When Li3In (I4/mmm) is calculated with vdW-DF-cx, the density of states within about 0.2 eV of the Fermi energy is 0.390 states/eV per atom and the mean Fermi velocity ⟨vF⟩ is 7.777 10⁵ m/s.
When a sheet of Ti2Cl3Br3 (Cm) (2 layers) is calculated with optB88-vdW, the density of states within about 0.2 eV of the Fermi energy is 0.433 states/eV per atom, the spin polarisation in the vicinity of the Fermi level is 99.88 % and the max. atomic spin moment ms is 0.901 Bohr magnetons.